When the tetragonal Mo5Si3 (310) surface is calculated with DFT-r2SCAN, the surface energy per unit area is 2.68 J/m2. When the (10-10) surface of Bi6MoO12 (space group R-3) is calculated with DFT-r2SCAN, the surface energy per unit area is 0.29 J/m2. We ran DFT-r2SCAN on the tetragonal BaCo2P2 (001) surface (space group I4/mmm) and found that its surface energy per unit area is 0.79 J/m2. We ran DFT-r2SCAN on the orthorhombic C2HfTa2 (010) surface (space group Immm) and found that its surface energy per unit area is 2.31 J/m2. We ran DFT-r2SCAN on the (001) surface of orthorhombic NaTaO3 (space group Pnma) and found that its surface energy per unit area is 1.16 J/m2. We ran r2SCAN+rVV10 on the monoclinic Na2S3Zn2 (11-1) surface (space group C2/c) and found that its surface energy per unit area is 0.57 J/m2. We ran DFT-r2SCAN on the orthorhombic AlBa2Ge2 (110) surface (space group Immm) and found that its surface energy per unit area is 0.52 J/m2. We ran DFT-r2SCAN on the tetragonal NdNi2Sn2 (100) surface (space group P4/nmm) (no spin) and found that its surface energy per unit area is 1.18 J/m2. We ran DFT-r2SCAN on the monoclinic Al11AsN24Sc12 (13-1) surface (space group Pm) and found that its surface energy per unit area is 1.61 J/m2. We ran r2SCAN+rVV10 on the monoclinic RuSc5 (201) surface (space group C2/m) and found that its surface energy per unit area is 1.43 J/m2. When the (10-11) surface of Pd5AuIn3 (space group P63/mcm) is calculated with DFT-r2SCAN, the surface energy per unit area is 1.27 J/m2. When the tetragonal Al47MgSc16 (101) surface (space group I4/mmm) is calculated with DFT-r2SCAN, the surface energy per unit area is 1.35 J/m2. We ran DFT-r2SCAN on the monoclinic Hf3O12Sn4Ti (031) surface (space group Pm) and found that its surface energy per unit area is 0.89 J/m2. When the (101) surface of Ba7Al4Ge9 (space group Fmm2) is calculated with DFT-r2SCAN, the surface energy per unit area is 0.62 J/m2. We ran DFT-r2SCAN on the triclinic S2Sb5Se5 (001) surface (space group P1) and found that its surface energy per unit area is 0.07 J/m2. We ran r2SCAN+rVV10 on the (0001) surface of ScSiI (space group P-3m1) and found that its surface energy per unit area is 0.13 J/m2.